formula & case & functional & remark & gallium-69 contact hyperfine constant [MHz] & dipolar hyperfine coupling T(⁶⁹Ga) (A∥ = A_iso + 2T) [MHz] \\
\hline
wurtzite gallium(III) nitride & Mn on the Ga site, charge +2, spin 1, about C3v symmetry, nucleus: Ga with 4 N at 1.94 to 1.97 Å, 6.08 Å from the atom with the most spin, mean of 6 alike & PBEsol on HSE06 geometries & the isotropic part lacks core polarization & 1.22 & 0.11 \\